First-principles data

According to DFT-r2SCAN, ordered In0.8Ga0.2As0.6Sb0.4 (space group R3m) (at p = 6 GPa) (remark: without LO-TO splitting) has a highest optical phonon frequency at Γ of 246 1/cm.

According to PET-OMat-S (machine-learned potential), PtAl4 (space group R-3m) (on the lattice of NiAl4) (remark: without LO-TO splitting) has a highest optical phonon frequency at Γ of 405 1/cm.